| compound | system | functional | remark | log10 of the rate constant from the adsorbed state in s⁻¹ at 250 °C |
|---|---|---|---|---|
| a-HfO2 slab with 6.7 surface OH per nm² | reaction O-H* + HfCpCl3 → O-HfCl3* + CpH (HfCpCl3 = trichloro(cyclopentadienyl)hafnium) at a full inhibitor layer of aniline (bound by aniline + OH* → C6H6N* + H2O; 4.2 per nm²), surface cell area 1.19 nm², p = 10 Pa | transition-state theory on ωB97M-V//r²SCAN+rVV10 | not checked against measurements; a surface atom is drawn up, over an unknown barrier; from a constrained structure, not a true saddle; one patch of a glass that a learned potential made; the inhibitors move aside, over an unknown barrier; with estimated vibrations | -26.2 |
| amorphous SiO2 with 4.1 OH per nm² | reaction O-H* + Mo(MeCp)(CO)2(NO) → O-Mo(CO)2(NO)* + MeCpH (Mo(MeCp)(CO)2(NO) = dicarbonyl(methylcyclopentadienyl)(nitrosyl)molybdenum) at a full inhibitor layer of acetic acid (bound by AcOH + OH* → C2H3O2* + H2O; 3.4 per nm²), less one molecule per cell,, 1.45 nm² cell, gas at 10 Pa | transition-state theory on rev-vdW-DF2//r²SCAN+rVV10 | not checked against measurements; a higher saddle may lie on the way; an unconfirmed saddle; one patch of a glass that a learned potential made; the slab has a lower form; with estimated vibrations | -2.6 |
| W (110), bare | reaction MoO2(acac)2 → MoO(acac)2* + O* (MoO2(acac)2 = bis(acetylacetonato)dioxomolybdenum) at a full inhibitor layer of butanethiol (bound by BuSH → C4H9S* + ½ H2; 6.1 per nm²), less one molecule per cell,, surface cell area 1.48 nm², p = 10 Pa | transition-state theory on optB88-vdW//r²SCAN+rVV10 | not checked against measurements; from a constrained structure, not a true saddle; the inhibitors move aside, over an unknown barrier; the reference layer relaxed to a lower form; the top may be a constrained point on the way into the layer; with estimated vibrations | -21.4 |